Formula & Space group & Case & Functional & Remark & Result \\
\hline
4H-silicon carbide & P63mc, no. 186 & complex formed by a substitutional Be impurity at the Si site and a substitutional Be impurity at the Si site (BeSi–BeSi), 4H polytype, charge -1, spin 1/2, on the hexagonal site of Si and the hexagonal site of Si, about C1 symmetry, nucleus: C with 4 Si at 1.88 to 1.93 Å, 2.96 Å from the atom with the most spin & r2SCAN on HSE06 geometries & in a test radical the isotropic part was over 25% off the all-electron value & isotropic ¹³C hyperfine coupling a 16.9 MHz; axial ¹³C hyperfine coupling b (A∥ = a + 2b) 7.21 MHz \\
diamond (carbon) & - & complex formed by substitutional As and a C interstitial (As_{C}–C_{i}), charge 0, spin 1/2, about Cs symmetry, nucleus: C with 4 C at 1.50 to 1.56 Å, 2.17 Å from the atom with the most spin, mean of 2 alike & DD-PBE0 on HSE06 geometries & its atoms moved far from the named sites & isotropic ¹³C hyperfine coupling a 42.7 MHz; axial ¹³C hyperfine coupling b (A∥ = a + 2b) 3.90 MHz; net spin on the atom (in its Voronoi cell) 0.034 electrons \\